Crystal; Symmetry; System; Theory; Remark; Result
vanadium ruthenium silicide VRu₄Si₃; P4/mmm, No. 123; (100) face; RPBE; on the RuSi side of (100), next to Ru; "activation barrier E_a for H₂(ads) dissociation calculated with the RPBE functional 0.06 eV; final-state energy E_FS for H₂ dissociation (adjacent fragments, RPBE) -0.15 eV"
zirconium copper antimonide Zr₅CuSb₃; P6₃/mcm, No. 193; (101̄0) face; RPBE; on (10−10), next to Zr; "activation barrier E_a for H₂(ads) dissociation calculated with the RPBE functional 0.10 eV; RPBE transition-state energy for H₂ dissociation -0.04 eV; final-state energy E_FS for H₂ dissociation (adjacent fragments, RPBE) -0.84 eV"